First-principles data

At the DFT-r2SCAN level, Nb<sub>2</sub>VZn (P4/mmm, tetragonal) shows a closest Nb–V contact distance of 2.72 angstrom and a closest Nb–Zn contact distance of 2.77 angstrom.